Calculated properties

| formula | symmetry | functional | result | lab value |
|---|---|---|---|---|
| LaNiGe2 | Cmcm, No. 63 | r2SCAN | energy of formation -0.81 eV per atom | - |
| BaC2 (barium carbide) | R-3m, No. 166 | HSE06+D3 | computed least direct gap 3.12 eV; computed band gap with spin-orbit coupling 2.50 eV; density 4.86 g/cm³; energy above competing phases 147 meV/atom | BaC2 (I4/mmm): density = 3.9 g/cm³ (X-ray density) |
| ThCu4In | F-43m, No. 216 | r2SCAN | density 10.07 g/cm³; energy above competing phases 116 meV/atom; cohesive energy 4.12 eV/atom; states at Fermi level 0.60 per eV per atom | - |
| (001)-oriented Cu2Sc2O5 surface | Pna21, No. 33 | r²SCAN+U | surface energy 1.34 J/m² | - |